Calculations on the gas-phase dissociative electron attachment e⁻ + RhCl3 → RhCl2 + Cl⁻ with B2GP-PLYP-D3(BJ)//ωB97X-D3(BJ) (remark: not checked against measurements; a ground state's spin is unsure) yield a thermochemical threshold energy at 0 K of -1.27 eV. With B2GP-PLYP-D3(BJ)//ωB97X-D3(BJ), we obtain for the gas-phase ion-pair formation e⁻ + PH2(NEt2) → PH(NEt2)⁺ + H⁻ + e⁻ (remark: not checked against measurements) a thermochemical threshold energy at 0 K of 8.93 eV. With B2GP-PLYP-D3(BJ)//ωB97X-D3(BJ), we obtain for the gas-phase dissociative ionization e⁻ + SnH3Ph → SnH2Ph⁺ + H + 2 e⁻ (remark: not checked against measurements) a thermochemical threshold energy at 0 K of 9.77 eV. With r2SCAN-D4//ωB97X-D3(BJ), we obtain for the gas-phase dissociative ionization e⁻ + As(tBu)Cl2 → As(tBu)Cl + Cl⁺ + 2 e⁻ (remark: not checked against measurements) a thermochemical threshold energy at 0 K of 16.37 eV. With PBE0-D3(BJ)//ωB97X-D3(BJ), we obtain for the gas-phase dissociative electron attachment e⁻ + TaCl5(NHMe2) → TaCl4(NHMe2)⁻ + Cl (remark: not checked against measurements) a thermochemical threshold energy at 0 K of 2.23 eV. With B2GP-PLYP-D3(BJ)//ωB97X-D3(BJ), we obtain for the gas-phase ion-pair formation e⁻ + CHClBr → CClBr⁺ + H⁻ + e⁻ (remark: not checked against measurements) a thermochemical threshold energy at 0 K of 12.03 eV. With ωB97M-V//ωB97X-D3(BJ), we obtain for gas-phase negative ion formation via e⁻ + YCl2I → YCl2 + I⁻ (remark: not checked against measurements) a thermochemical threshold energy at 0 K of 0.89 eV. Calculations on the gas-phase dissociative electron attachment e⁻ + CH2(SiMe3)2 → CH2SiMe3⁻ + SiMe3 (parent molecule: bis(trimethylsilyl)methane) with ωB97M-V//ωB97X-D3(BJ) (remark: not checked against measurements) yield a thermochemical threshold energy at 0 K of 3.16 eV.